Q: What does r2SCAN give for W substituted for Cu at the (211) twin boundary of θ-phase CuAl2 (substituting for Cu 0.7 Å from the boundary plane, one solute atom per 0.74 nm²) (remark: not checked against measurements)?
A: The E_seg relative to a substitutional site in bulk CuAl2 (negative if bound) is -0.40 eV.

Q: What does r2SCAN give for Be diffusion by exchange with a vacancy in Hf (space group P63/mmc) (on Hf's site, paired with a vacancy of Hf) (remark: not checked against measurements)?
A: The activation energy for migration within the (001) plane is 0.90 eV, the upper bound on the migration barrier for three-dimensional diffusion is 1.04 eV, the highest saddle-point energy for solute jumps, relative to the most stable solute–vacancy pair is 0.90 eV and the Eb(solute–vacancy), with Eb > 0 for attraction is 0.00 eV.